Calculated properties

- MgZn3Se4 (space group P-43m), Sc on Mg's site, an ordered alloy: HSE06 minimum Sc–Se interatomic distance in charge state +1 2.57 angstrom, Δr(Sc) from the lattice site, q = +1 0.01 angstrom